B₄P₃As in I4̄2m by GFN1-xTB (tight binding) (remark: doubtful) => electron effective mass 0.45 m_e